First-principles data

Q: What does DFT (PBEsol) give for Zr2AgCu in #99?
A: The V/N is 18.1 Å^3/atom.

Task: estimate the hybrid DFT (HSE06) result for FrOsF6 in #166 (remark: doubtful: the cell may not be fully relaxed; without LO-TO splitting).
Answer: highest optical phonon frequency at Γ 693 1/cm

Task: estimate the PBEsol+U result for Fr2MnI5Cl in I4mm (remark: doubtful: it includes the strain energy of another functional's geometry).
Answer: ΔH_mix relative to Fr2MnCl6 (Fm-3m) and Fr2MnI6 (Fm-3m) 2.398 meV atom⁻¹

Task: estimate the r²SCAN+D3(BJ) result for Sn2O3 in #12.
Answer: computed direct band gap 2.311 eV

Experiment gives Pb0.8Sn0.2Te (alloy, Fm-3m) a band gap of 0.21 eV (300 K, p-type, electrolyte contact, near-surface region, capacitance-voltage extrapolation).
Task: estimate the DFT-LDA result for Pb4SnTe5 in Immm.
Answer: computed energy gap 0.53 eV

Task: estimate the DFT (r2SCAN) result for BAl3N3P in #38.
Answer: formation energy per atom -1.05 eV per atom

When unstrained ZnSiP2 (I-42d) is measured, the electronic permittivity is 9.4 (in the basal plane) and the refractive index is 3.06 (at 900 nm, in the basal plane, 300 K).
Task: estimate the r²SCAN+D3(BJ)-ATM result for chalcopyrite ZnSiP2 in #122 (-3% uniaxial deformation along [110]).
Answer: lowest zone-center optical phonon frequency (negative if imaginary) 107.2 1/cm, relative permittivity εr (electronic contribution, averaged over directions) 9.544 and static refractive index n(0) averaged over directions 3.089

Task: estimate the PET-OMat-S (machine-learned potential) result for GaB3P3Sb in #8.
Answer: Debye temperature from elastic wave velocities 579.2 K